Relaxed structures from a DFT study of Rh on Nb's site at the 1/2⟨111⟩ edge dislocation in Nb (Im-3m)

They can include metastable forms and reference structures, such as a clean host or a free molecule. Learned potentials proposed many of the starting structures, and made any amorphous part.

The defect in the dipole's cell (Nb413Rh), relaxed in PBEsol with the first 234 atoms held:
414
Lattice="32.6508 0 0 0.5205 27.8185 -2.6723 0 0 8.0168" pbc="T T T"
Nb 6.192 17.789 -1.361
Nb 11.879 22.409 -1.353
Nb 14.924 26.809 -1.356
Nb 11.954 26.943 -1.353
Nb 9.033 27.004 -1.351
Nb 8.995 17.804 -1.336
Nb 11.789 17.762 -1.32
Nb 6.155 22.422 -1.344
Nb 9.017 22.437 -1.348
Nb 3.171 26.859 -1.346
Nb 6.121 26.969 -1.348
Nb 3.302 5.685 -0.053
Nb 6.39 5.885 -0.086
Nb 18.482 0.978 -0.004
Nb 0.581 1.146 -0.026
Nb 15.481 1.141 0.003
Nb 3.584 1.307 -0.032
Nb 12.477 1.31 0.004
Nb 6.557 1.438 -0.029
Nb 9.505 1.443 -0.002
Nb 21.5 5.403 -0.008
Nb 24.36 5.384 -0.013
Nb 27.224 5.407 -0.016
Nb 18.624 5.462 0.002
Nb 30.104 5.469 -0.021
Nb 0.351 5.561 -0.037
Nb 15.724 5.557 0.021
Nb 12.765 5.692 0.037
Nb 16.091 10.279 -0.03
Nb 32.67 10.267 0.012
Nb 2.693 10.448 0
Nb 13.425 10.468 -0.014
Nb 5.356 10.669 -0.003
Nb 10.761 10.688 -0.009
Nb 8.059 10.792 -0.005
Nb 13.566 15.306 0.016
Nb 5.293 15.411 -0.029
Nb 10.831 15.423 0.014
Nb 8.061 15.461 -0.008
Nb 5.227 20.105 -0.019
Nb 8.063 20.132 -0.009
Nb 10.899 20.116 -0.001
Nb 13.72 20.061 -0.001
Nb 13.863 24.626 -0.031
Nb 5.172 24.683 -0.001
Nb 8.065 24.728 -0.011
Nb 10.952 24.707 -0.021
Nb 9.659 5.895 0.06
Nb 4.67 8.166 1.25
Nb 7.227 8.385 1.241
Nb 20.5 3.145 1.339
Nb 23.394 3.094 1.328
Nb 26.281 3.11 1.319
Nb 17.57 3.249 1.349
Nb 29.187 3.184 1.31
Nb 32.135 3.3 1.299
Nb 2.482 3.455 1.286
Nb 5.515 3.633 1.29
Nb 8.533 3.694 1.328
Nb 20.587 7.726 1.312
Nb 23.418 7.691 1.316
Nb 26.255 7.699 1.328
Nb 29.085 7.746 1.334
Nb 17.778 7.8 1.318
Nb 31.895 7.833 1.331
Nb 15.009 7.916 1.344
Nb 2.006 7.959 1.305
Nb 15.299 12.77 1.318
Nb 4.395 12.996 1.317
Nb 12.624 12.958 1.338
Nb 7.131 13.103 1.322
Nb 9.905 13.091 1.343
Nb 4.333 17.747 1.3
Nb 7.125 17.8 1.319
Nb 9.928 17.796 1.343
Nb 4.239 22.39 1.33
Nb 7.11 22.431 1.327
Nb 9.97 22.432 1.323
Nb 12.837 22.391 1.317
Nb 1.178 26.762 1.334
Nb 15.924 26.755 1.314
Nb 4.16 26.903 1.324
Nb 12.938 26.906 1.319
Nb 7.095 26.991 1.324
Nb 10.002 26.994 1.32
Nb 14.587 3.4 1.363
Nb 11.556 3.588 1.361
Nb 12.324 8.103 1.392
Nb 9.76 8.363 1.449
Nb 12.713 17.734 1.354
Nb 1.583 1.199 2.643
Nb 4.579 1.356 2.639
Nb 7.54 1.46 2.65
Nb 31.067 5.497 2.647
Nb 1.327 5.598 2.631
Nb 4.307 5.744 2.611
Nb 7.445 5.911 2.619
Nb 16.988 10.227 2.637
Nb 3.465 15.334 2.638
Nb 6.213 15.436 2.649
Nb 14.843 24.587 2.638
Nb 11.918 24.685 2.648
Nb 31.23 1.042 2.654
Nb 16.484 1.085 2.673
Nb 13.477 1.254 2.675
Nb 10.491 1.409 2.674
Nb 19.585 5.438 2.669
Nb 22.454 5.392 2.662
Nb 25.314 5.388 2.658
Nb 28.182 5.424 2.655
Nb 16.697 5.521 2.687
Nb 13.761 5.641 2.702
Nb 10.708 5.841 2.738
Nb 0.913 10.322 2.68
Nb 14.311 10.4 2.653
Nb 3.578 10.52 2.668
Nb 11.655 10.622 2.663
Nb 6.257 10.727 2.669
Nb 8.96 10.781 2.669
Nb 14.467 15.253 2.684
Nb 11.748 15.392 2.689
Nb 8.987 15.458 2.673
Nb 6.172 20.118 2.656
Nb 9.008 20.131 2.667
Nb 11.842 20.102 2.672
Nb 3.228 24.626 2.676
Nb 6.139 24.705 2.668
Nb 9.026 24.729 2.659
Nb 5.519 8.267 3.889
Nb 21.468 3.121 4.008
Nb 24.356 3.092 3.997
Nb 27.246 3.13 3.988
Nb 18.552 3.208 4.018
Nb 30.165 3.218 3.98
Nb 0.478 3.348 3.967
Nb 15.587 3.345 4.031
Nb 3.492 3.516 3.958
Nb 12.568 3.525 4.036
Nb 6.523 3.672 3.973
Nb 9.539 3.677 4.014
Nb 21.529 7.71 3.985
Nb 24.364 7.689 3.992
Nb 27.2 7.711 4.003
Nb 18.711 7.77 3.987
Nb 30.025 7.771 4.008
Nb 0.172 7.871 3.996
Nb 15.926 7.873 4.006
Nb 2.905 8.016 3.965
Nb 13.208 8.029 4.043
Nb 8.07 8.384 3.988
Nb 2.602 12.876 4
Nb 13.518 12.897 4.004
Nb 5.299 13.046 3.986
Nb 8.057 13.111 4.001
Nb 10.819 13.059 4.019
Nb 13.632 17.699 4.026
Nb 5.261 17.772 3.977
Nb 8.06 17.805 4
Nb 10.86 17.782 4.021
Nb 5.198 22.408 4.001
Nb 8.063 22.436 3.999
Nb 10.923 22.423 3.994
Nb 13.797 22.369 3.985
Nb 2.176 26.812 4.002
Nb 5.144 26.94 3.997
Nb 13.928 26.86 3.991
Nb 8.065 27.003 3.995
Nb 10.976 26.972 3.992
Nb 10.613 8.295 4.126
Nb 17.484 1.03 5.343
Nb 32.231 1.093 5.322
Nb 14.479 1.197 5.348
Nb 2.585 1.254 5.315
Nb 5.571 1.402 5.312
Nb 11.483 1.362 5.349
Nb 8.523 1.462 5.334
Nb 20.543 5.418 5.339
Nb 23.407 5.386 5.333
Nb 26.268 5.395 5.329
Nb 29.142 5.445 5.326
Nb 32.032 5.528 5.313
Nb 2.31 5.639 5.299
Nb 5.342 5.82 5.266
Nb 17.893 10.18 5.306
Nb 15.199 10.337 5.321
Nb 1.804 10.383 5.349
Nb 12.541 10.544 5.335
Nb 4.464 10.599 5.34
Nb 9.86 10.743 5.339
Nb 7.158 10.771 5.339
Nb 4.376 15.377 5.312
Nb 7.136 15.454 5.328
Nb 4.285 20.088 5.324
Nb 7.117 20.128 5.332
Nb 9.954 20.126 5.343
Nb 12.782 20.083 5.344
Nb 4.203 24.656 5.346
Nb 7.102 24.72 5.337
Nb 9.988 24.722 5.328
Nb 12.888 24.658 5.317
Nb 17.661 5.49 5.352
Nb 14.746 5.596 5.37
Nb 11.752 5.76 5.393
Nb 8.58 5.912 5.356
Nb 9.91 15.445 5.353
Nb 12.66 15.353 5.362
Nb 31.147 3.257 6.648
Nb 1.477 3.4 6.634
Nb 4.504 3.579 6.631
Nb 3.794 8.084 6.621
Nb 6.368 8.347 6.551
Nb 22.432 3.104 6.676
Nb 25.318 3.097 6.667
Nb 19.529 3.174 6.687
Nb 28.215 3.155 6.657
Nb 16.581 3.294 6.699
Nb 13.58 3.459 6.709
Nb 10.547 3.64 6.699
Nb 7.53 3.692 6.659
Nb 19.647 7.746 6.658
Nb 22.473 7.699 6.658
Nb 25.31 7.691 6.669
Nb 28.143 7.726 6.677
Nb 16.848 7.834 6.669
Nb 30.961 7.8 6.679
Nb 1.093 7.912 6.66
Nb 14.101 7.968 6.701
Nb 8.903 8.386 6.742
Nb 14.409 12.833 6.669
Nb 3.497 12.938 6.667
Nb 11.725 13.014 6.689
Nb 6.211 13.083 6.66
Nb 8.982 13.107 6.681
Nb 11.458 8.194 6.768
Nb 25.29 17.04 -1.356
Nb 27.985 17.2 -1.362
Nb 30.644 17.418 -1.369
Nb 0.675 17.588 -1.379
Nb 3.41 17.716 -1.377
Nb 23.758 21.888 -1.374
Nb 20.622 22.092 -1.379
Nb 17.654 22.238 -1.373
Nb 14.756 22.34 -1.362
Nb 23.895 26.35 -1.355
Nb 20.93 26.48 -1.365
Nb 17.926 26.647 -1.362
Nb 22.594 17.13 -1.345
Nb 19.924 17.327 -1.34
Nb 17.258 17.51 -1.327
Nb 14.549 17.658 -1.319
Nb 27.012 21.939 -1.304
Nb 30.093 22.158 -1.327
Nb 33.04 22.284 -1.334
Nb 3.279 22.37 -1.342
Nb 26.834 26.381 -1.334
Nb 29.811 26.542 -1.329
Nb 32.821 26.709 -1.336
Nb 24.435 19.397 -0.056
Nb 21.892 19.596 -0.086
Nb 19.822 24.324 -0.05
Nb 24.356 0.809 -0.012
Nb 21.445 0.855 -0.008
Nb 27.266 0.86 -0.016
Nb 30.227 0.988 -0.017
Nb 21.572 10.049 -0.036
Nb 24.369 10.017 -0.018
Nb 27.169 10.045 0.006
Nb 18.806 10.14 -0.039
Nb 29.944 10.128 0.016
Nb 24.377 14.718 -0.019
Nb 21.618 14.789 -0.027
Nb 27.141 14.757 -0.01
Nb 29.843 14.926 -0.016
Nb 18.936 14.96 -0.009
Nb 16.262 15.139 0.004
Nb 32.518 15.111 -0.027
Nb 2.559 15.285 -0.035
Nb 19.251 19.821 -0.036
Nb 29.551 19.782 0.019
Nb 32.271 19.941 -0.019
Nb 2.408 20.042 -0.026
Nb 16.511 19.96 -0.008
Nb 22.86 24.14 -0.027
Nb 25.867 24.101 0
Nb 28.893 24.262 0.015
Nb 16.814 24.498 -0.043
Nb 31.92 24.453 0.017
Nb 2.247 24.592 0.006
Nb 26.963 19.525 0.123
Nb 23.446 12.375 1.309
Nb 26.22 12.383 1.335
Nb 20.69 12.452 1.302
Nb 28.971 12.476 1.348
Nb 17.978 12.595 1.307
Nb 31.682 12.63 1.341
Nb 1.711 12.813 1.331
Nb 23.467 17.062 1.325
Nb 26.182 17.085 1.323
Nb 20.811 17.261 1.336
Nb 28.866 17.285 1.313
Nb 18.148 17.453 1.34
Nb 31.539 17.485 1.3
Nb 1.581 17.635 1.293
Nb 21.636 22.021 1.279
Nb 18.629 22.199 1.287
Nb 31.096 22.211 1.348
Nb 1.355 22.317 1.336
Nb 15.717 22.309 1.304
Nb 24.877 26.337 1.325
Nb 21.93 26.421 1.307
Nb 27.818 26.428 1.34
Nb 18.933 26.588 1.31
Nb 30.813 26.599 1.341
Nb 15.455 17.613 1.351
Nb 24.915 21.818 1.37
Nb 28.096 22.041 1.372
Nb 22.503 10.034 2.64
Nb 19.723 10.106 2.632
Nb 22.537 14.761 2.648
Nb 30.734 14.993 2.65
Nb 0.76 15.173 2.642
Nb 22.782 19.538 2.559
Nb 20.152 19.771 2.625
Nb 3.344 20.067 2.648
Nb 23.873 24.093 2.644
Nb 20.833 24.263 2.623
Nb 17.81 24.448 2.625
Nb 22.42 0.827 2.665
Nb 25.324 0.816 2.66
Nb 19.477 0.931 2.667
Nb 28.247 0.898 2.658
Nb 25.303 10.022 2.663
Nb 28.097 10.067 2.684
Nb 30.858 10.173 2.688
Nb 25.296 14.72 2.662
Nb 28.043 14.814 2.668
Nb 19.831 14.906 2.659
Nb 17.155 15.082 2.672
Rh 25.275 19.257 2.676
Nb 27.771 19.626 2.727
Nb 17.441 19.922 2.656
Nb 30.442 19.852 2.672
Nb 0.538 19.98 2.65
Nb 14.656 20.03 2.67
Nb 26.86 24.122 2.689
Nb 29.908 24.333 2.694
Nb 32.922 24.507 2.686
Nb 22.633 21.979 3.95
Nb 21.605 12.42 3.972
Nb 24.368 12.367 3.991
Nb 27.14 12.403 4.015
Nb 18.879 12.543 3.975
Nb 29.883 12.518 4.016
Nb 16.193 12.712 3.987
Nb 32.578 12.69 4.009
Nb 24.398 17.049 3.987
Nb 27.112 17.11 3.986
Nb 21.706 17.202 4.002
Nb 19.035 17.399 4.008
Nb 29.758 17.355 3.974
Nb 32.432 17.537 3.97
Nb 16.361 17.563 4.02
Nb 2.496 17.679 3.966
Nb 25.923 21.831 4.017
Nb 29.101 22.1 4.029
Nb 19.608 22.155 3.959
Nb 2.32 22.345 4.006
Nb 16.686 22.277 3.972
Nb 32.074 22.251 4.021
Nb 25.851 26.347 4.007
Nb 22.916 26.381 3.984
Nb 19.933 26.535 3.981
Nb 28.809 26.477 4.014
Nb 16.923 26.704 3.983
Nb 31.814 26.652 4.009
Nb 23.591 19.464 5.19
Nb 23.391 0.812 5.337
Nb 26.292 0.832 5.329
Nb 20.465 0.889 5.339
Nb 29.233 0.939 5.329
Nb 23.433 10.023 5.318
Nb 26.236 10.028 5.342
Nb 20.644 10.072 5.305
Nb 23.442 14.721 5.328
Nb 26.215 14.735 5.339
Nb 20.724 14.846 5.326
Nb 28.957 14.857 5.338
Nb 18.045 15.021 5.339
Nb 31.627 15.051 5.319
Nb 1.657 15.23 5.312
Nb 21.025 19.691 5.268
Nb 18.344 19.879 5.322
Nb 31.349 19.895 5.335
Nb 1.473 20.011 5.318
Nb 15.584 19.997 5.34
Nb 24.867 24.087 5.333
Nb 21.847 24.194 5.309
Nb 18.815 24.389 5.297
Nb 15.826 24.546 5.307
Nb 29.023 10.093 5.359
Nb 31.767 10.217 5.359
Nb 15.366 15.199 5.353
Nb 26.109 19.416 5.406
Nb 28.655 19.702 5.362
Nb 27.884 24.195 5.359
Nb 30.919 24.395 5.367
Nb 1.263 24.553 5.355
Nb 22.52 12.388 6.648
Nb 19.781 12.493 6.646
Nb 25.296 12.372 6.671
Nb 28.063 12.43 6.691
Nb 30.785 12.571 6.688
Nb 0.819 12.75 6.68
Nb 17.084 12.651 6.655

The defect in the dipole's cell (Nb413Rh), relaxed in PBEsol with the first 233 atoms held:
414
Lattice="32.6508 0 0 0.5205 27.8185 -2.6723 0 0 8.0168" pbc="T T T"
Nb 3.41 17.716 -1.375
Nb 6.192 17.789 -1.361
Nb 11.879 22.409 -1.353
Nb 14.924 26.809 -1.356
Nb 11.954 26.943 -1.353
Nb 9.033 27.004 -1.351
Nb 8.995 17.804 -1.336
Nb 11.789 17.762 -1.32
Nb 3.279 22.367 -1.34
Nb 6.155 22.422 -1.344
Nb 9.017 22.437 -1.348
Nb 3.171 26.859 -1.346
Nb 6.121 26.969 -1.348
Nb 3.302 5.685 -0.053
Nb 6.39 5.885 -0.086
Nb 30.233 0.993 -0.014
Nb 0.581 1.146 -0.026
Nb 15.481 1.141 0.003
Nb 3.584 1.307 -0.032
Nb 12.477 1.31 0.004
Nb 6.557 1.438 -0.029
Nb 9.505 1.443 -0.002
Nb 21.5 5.403 -0.008
Nb 24.36 5.384 -0.013
Nb 27.224 5.407 -0.016
Nb 18.624 5.462 0.002
Nb 30.104 5.469 -0.021
Nb 0.351 5.561 -0.037
Nb 15.724 5.557 0.021
Nb 12.765 5.692 0.037
Nb 16.091 10.279 -0.03
Nb 32.67 10.267 0.012
Nb 2.693 10.448 0
Nb 13.425 10.468 -0.014
Nb 5.356 10.669 -0.003
Nb 10.761 10.688 -0.009
Nb 8.059 10.792 -0.005
Nb 2.559 15.285 -0.034
Nb 13.566 15.306 0.016
Nb 5.293 15.411 -0.029
Nb 10.831 15.423 0.014
Nb 8.061 15.461 -0.008
Nb 5.227 20.105 -0.019
Nb 8.063 20.132 -0.009
Nb 10.899 20.116 -0.001
Nb 2.25 24.59 0.007
Nb 13.863 24.626 -0.031
Nb 5.172 24.683 -0.001
Nb 8.065 24.728 -0.011
Nb 10.952 24.707 -0.021
Nb 9.659 5.895 0.06
Nb 4.67 8.166 1.25
Nb 7.227 8.385 1.241
Nb 20.5 3.145 1.339
Nb 23.394 3.094 1.328
Nb 26.281 3.11 1.319
Nb 17.57 3.249 1.349
Nb 29.187 3.184 1.31
Nb 32.135 3.3 1.299
Nb 2.482 3.455 1.286
Nb 5.515 3.633 1.29
Nb 8.533 3.694 1.328
Nb 20.587 7.726 1.312
Nb 23.418 7.691 1.316
Nb 26.255 7.699 1.328
Nb 29.085 7.746 1.334
Nb 17.778 7.8 1.318
Nb 31.895 7.833 1.331
Nb 15.009 7.916 1.344
Nb 2.006 7.959 1.305
Nb 1.711 12.812 1.332
Nb 4.395 12.996 1.317
Nb 12.624 12.958 1.338
Nb 7.131 13.103 1.322
Nb 9.905 13.091 1.343
Nb 4.333 17.747 1.3
Nb 7.125 17.8 1.319
Nb 9.928 17.796 1.343
Nb 4.239 22.39 1.33
Nb 7.11 22.431 1.327
Nb 9.97 22.432 1.323
Nb 12.837 22.391 1.317
Nb 1.178 26.762 1.334
Nb 4.16 26.903 1.324
Nb 12.938 26.906 1.319
Nb 7.095 26.991 1.324
Nb 10.002 26.994 1.32
Nb 14.587 3.4 1.363
Nb 11.556 3.588 1.361
Nb 12.324 8.103 1.392
Nb 9.76 8.363 1.449
Nb 12.713 17.734 1.354
Nb 1.583 1.199 2.643
Nb 4.579 1.356 2.639
Nb 7.54 1.46 2.65
Nb 31.067 5.497 2.647
Nb 1.327 5.598 2.631
Nb 4.307 5.744 2.611
Nb 7.445 5.911 2.619
Nb 16.988 10.227 2.637
Nb 3.465 15.334 2.638
Nb 6.213 15.436 2.649
Nb 3.344 20.066 2.65
Nb 11.918 24.685 2.648
Nb 31.23 1.042 2.654
Nb 16.484 1.085 2.673
Nb 13.477 1.254 2.675
Nb 10.491 1.409 2.674
Nb 19.585 5.438 2.669
Nb 22.454 5.392 2.662
Nb 25.314 5.388 2.658
Nb 28.182 5.424 2.655
Nb 16.697 5.521 2.687
Nb 13.761 5.641 2.702
Nb 10.708 5.841 2.738
Nb 0.913 10.322 2.68
Nb 14.311 10.4 2.653
Nb 3.578 10.52 2.668
Nb 11.655 10.622 2.663
Nb 6.257 10.727 2.669
Nb 8.96 10.781 2.669
Nb 11.748 15.392 2.689
Nb 8.987 15.458 2.673
Nb 6.172 20.118 2.656
Nb 9.008 20.131 2.667
Nb 11.842 20.102 2.672
Nb 3.228 24.626 2.676
Nb 6.139 24.705 2.668
Nb 9.026 24.729 2.659
Nb 5.519 8.267 3.889
Nb 21.468 3.121 4.008
Nb 24.356 3.092 3.997
Nb 27.246 3.13 3.988
Nb 18.552 3.208 4.018
Nb 30.165 3.218 3.98
Nb 0.478 3.348 3.967
Nb 15.587 3.345 4.031
Nb 3.492 3.516 3.958
Nb 12.568 3.525 4.036
Nb 6.523 3.672 3.973
Nb 9.539 3.677 4.014
Nb 21.529 7.71 3.985
Nb 24.364 7.689 3.992
Nb 27.2 7.711 4.003
Nb 18.711 7.77 3.987
Nb 30.025 7.771 4.008
Nb 0.172 7.871 3.996
Nb 15.926 7.873 4.006
Nb 2.905 8.016 3.965
Nb 13.208 8.029 4.043
Nb 8.07 8.384 3.988
Nb 2.602 12.876 4
Nb 13.518 12.897 4.004
Nb 5.299 13.046 3.986
Nb 8.057 13.111 4.001
Nb 10.819 13.059 4.019
Nb 5.261 17.772 3.977
Nb 8.06 17.805 4
Nb 10.86 17.782 4.021
Nb 5.198 22.408 4.001
Nb 8.063 22.436 3.999
Nb 10.923 22.423 3.994
Nb 2.176 26.812 4.002
Nb 5.144 26.94 3.997
Nb 13.928 26.86 3.991
Nb 8.065 27.003 3.995
Nb 10.976 26.972 3.992
Nb 10.613 8.295 4.126
Nb 17.484 1.03 5.343
Nb 32.231 1.093 5.322
Nb 14.479 1.197 5.348
Nb 2.585 1.254 5.315
Nb 5.571 1.402 5.312
Nb 11.483 1.362 5.349
Nb 8.523 1.462 5.334
Nb 20.543 5.418 5.339
Nb 23.407 5.386 5.333
Nb 26.268 5.395 5.329
Nb 29.142 5.445 5.326
Nb 32.032 5.528 5.313
Nb 2.31 5.639 5.299
Nb 5.342 5.82 5.266
Nb 15.199 10.337 5.321
Nb 1.804 10.383 5.349
Nb 12.541 10.544 5.335
Nb 4.464 10.599 5.34
Nb 9.86 10.743 5.339
Nb 7.158 10.771 5.339
Nb 4.376 15.377 5.312
Nb 7.136 15.454 5.328
Nb 4.285 20.088 5.324
Nb 7.117 20.128 5.332
Nb 9.954 20.126 5.343
Nb 12.782 20.083 5.344
Nb 4.203 24.656 5.346
Nb 7.102 24.72 5.337
Nb 9.988 24.722 5.328
Nb 12.888 24.658 5.317
Nb 17.661 5.49 5.352
Nb 14.746 5.596 5.37
Nb 11.752 5.76 5.393
Nb 8.58 5.912 5.356
Nb 31.768 10.217 5.36
Nb 9.91 15.445 5.353
Nb 12.66 15.353 5.362
Nb 31.147 3.257 6.648
Nb 1.477 3.4 6.634
Nb 4.504 3.579 6.631
Nb 3.794 8.084 6.621
Nb 6.368 8.347 6.551
Nb 22.432 3.104 6.676
Nb 25.318 3.097 6.667
Nb 19.529 3.174 6.687
Nb 28.215 3.155 6.657
Nb 16.581 3.294 6.699
Nb 13.58 3.459 6.709
Nb 10.547 3.64 6.699
Nb 7.53 3.692 6.659
Nb 19.647 7.746 6.658
Nb 22.473 7.699 6.658
Nb 25.31 7.691 6.669
Nb 28.143 7.726 6.677
Nb 16.848 7.834 6.669
Nb 30.961 7.8 6.679
Nb 1.093 7.912 6.66
Nb 14.101 7.968 6.701
Nb 8.903 8.386 6.742
Nb 14.409 12.833 6.669
Nb 3.497 12.938 6.667
Nb 11.725 13.014 6.689
Nb 6.211 13.083 6.66
Nb 8.982 13.107 6.681
Nb 11.458 8.194 6.768
Nb 25.275 17.057 -1.351
Nb 27.965 17.232 -1.364
Nb 30.636 17.431 -1.371
Nb 0.669 17.588 -1.378
Nb 20.639 22.079 -1.383
Nb 17.655 22.242 -1.379
Nb 14.754 22.342 -1.363
Nb 20.941 26.462 -1.361
Nb 17.936 26.641 -1.36
Nb 22.56 17.088 -1.348
Nb 19.913 17.322 -1.334
Nb 17.248 17.509 -1.328
Nb 14.544 17.659 -1.318
Nb 23.86 21.821 -1.347
Nb 27.111 22 -1.305
Nb 30.125 22.169 -1.321
Nb 33.042 22.282 -1.332
Nb 23.894 26.342 -1.35
Nb 26.831 26.395 -1.329
Nb 29.817 26.55 -1.328
Nb 32.827 26.712 -1.335
Nb 21.896 19.593 -0.097
Nb 24.352 0.809 -0.008
Nb 21.444 0.85 -0.003
Nb 27.266 0.866 -0.011
Nb 18.486 0.976 -0.002
Nb 24.371 10.019 -0.018
Nb 27.17 10.046 0.005
Nb 18.807 10.141 -0.041
Nb 21.575 10.05 -0.038
Nb 29.944 10.133 0.015
Nb 24.379 14.716 -0.019
Nb 21.627 14.791 -0.029
Nb 27.135 14.777 -0.007
Nb 29.835 14.939 -0.021
Nb 18.932 14.96 -0.01
Nb 16.259 15.14 0.004
Nb 32.512 15.116 -0.029
Rh 24.387 19.247 -0.02
Nb 19.244 19.829 -0.035
Nb 29.527 19.8 0.005
Nb 32.256 19.938 -0.018
Nb 2.404 20.038 -0.024
Nb 16.514 19.966 -0.008
Nb 13.72 20.06 0
Nb 22.884 24.112 -0.033
Nb 25.871 24.099 0.01
Nb 19.838 24.315 -0.046
Nb 28.914 24.283 0.024
Nb 16.821 24.498 -0.042
Nb 31.934 24.46 0.019
Nb 26.878 19.57 0.065
Nb 23.448 12.373 1.309
Nb 26.222 12.383 1.335
Nb 20.692 12.451 1.295
Nb 28.975 12.476 1.341
Nb 17.979 12.593 1.305
Nb 31.682 12.633 1.337
Nb 15.301 12.772 1.319
Nb 23.49 17.065 1.315
Nb 26.206 17.075 1.312
Nb 20.805 17.254 1.329
Nb 28.857 17.297 1.301
Nb 18.137 17.456 1.341
Nb 31.527 17.484 1.299
Nb 1.58 17.635 1.294
Nb 24.879 21.816 1.306
Nb 21.643 22.022 1.276
Nb 18.633 22.199 1.294
Nb 1.357 22.312 1.337
Nb 15.72 22.313 1.306
Nb 24.869 26.338 1.333
Nb 21.93 26.414 1.314
Nb 27.819 26.437 1.346
Nb 18.937 26.586 1.311
Nb 30.817 26.602 1.341
Nb 15.925 26.757 1.313
Nb 15.456 17.613 1.352
Nb 28.113 22.051 1.356
Nb 31.104 22.211 1.353
Nb 22.701 19.498 2.513
Nb 22.503 10.032 2.639
Nb 19.723 10.101 2.631
Nb 22.529 14.74 2.65
Nb 30.729 14.995 2.648
Nb 0.756 15.174 2.641
Nb 20.127 19.756 2.615
Nb 0.538 19.973 2.648
Nb 20.854 24.242 2.637
Nb 17.823 24.44 2.628
Nb 14.843 24.59 2.639
Nb 22.418 0.825 2.669
Nb 25.318 0.816 2.661
Nb 19.479 0.927 2.669
Nb 28.247 0.901 2.66
Nb 25.304 10.02 2.662
Nb 28.099 10.066 2.682
Nb 30.859 10.172 2.687
Nb 25.297 14.72 2.661
Nb 28.052 14.813 2.665
Nb 19.823 14.895 2.656
Nb 17.15 15.078 2.671
Nb 14.467 15.254 2.685
Nb 25.22 19.397 2.713
Nb 27.762 19.639 2.703
Nb 30.43 19.847 2.668
Nb 17.424 19.926 2.659
Nb 14.651 20.033 2.672
Nb 23.877 24.094 2.656
Nb 26.889 24.156 2.681
Nb 29.926 24.344 2.697
Nb 32.929 24.508 2.687
Nb 21.603 12.41 3.969
Nb 24.374 12.368 3.989
Nb 27.148 12.402 4.012
Nb 18.876 12.538 3.973
Nb 29.882 12.523 4.014
Nb 16.191 12.709 3.987
Nb 32.576 12.691 4.009
Nb 24.382 17.033 3.991
Nb 21.688 17.173 4.002
Nb 27.08 17.154 3.981
Nb 19.028 17.387 4.009
Nb 29.744 17.362 3.977
Nb 32.419 17.538 3.967
Nb 16.357 17.563 4.022
Nb 2.49 17.678 3.967
Nb 13.633 17.699 4.027
Nb 22.744 21.918 3.954
Nb 26.005 21.903 4.031
Nb 19.64 22.143 3.973
Nb 29.116 22.113 4.017
Nb 32.074 22.247 4.014
Nb 2.319 22.342 4.005
Nb 16.686 22.278 3.976
Nb 13.795 22.369 3.987
Nb 22.912 26.371 3.99
Nb 25.85 26.358 4.011
Nb 19.937 26.528 3.982
Nb 28.819 26.497 4.018
Nb 16.928 26.701 3.984
Nb 31.823 26.659 4.013
Nb 23.385 0.812 5.338
Nb 26.289 0.836 5.333
Nb 20.464 0.886 5.34
Nb 29.236 0.945 5.331
Nb 23.438 10.021 5.318
Nb 26.239 10.03 5.343
Nb 20.646 10.071 5.304
Nb 17.894 10.181 5.307
Nb 23.459 14.724 5.318
Nb 26.231 14.73 5.329
Nb 20.712 14.829 5.317
Nb 28.943 14.875 5.328
Nb 18.039 15.017 5.34
Nb 31.62 15.055 5.319
Nb 1.655 15.232 5.311
Nb 23.556 19.402 5.262
Nb 21.016 19.669 5.285
Nb 18.341 19.875 5.32
Nb 31.346 19.898 5.33
Nb 1.471 20.008 5.319
Nb 15.582 20 5.343
Nb 24.877 24.09 5.338
Nb 21.865 24.177 5.313
Nb 18.827 24.379 5.296
Nb 15.828 24.546 5.306
Nb 29.025 10.094 5.358
Nb 15.366 15.197 5.353
Nb 28.647 19.726 5.372
Nb 27.9 24.215 5.358
Nb 30.931 24.404 5.365
Nb 1.266 24.552 5.354
Nb 26.074 19.481 5.467
Nb 22.527 12.388 6.645
Nb 19.78 12.489 6.644
Nb 25.3 12.37 6.671
Nb 28.06 12.441 6.687
Nb 30.783 12.577 6.686
Nb 17.082 12.65 6.656
Nb 0.817 12.754 6.679
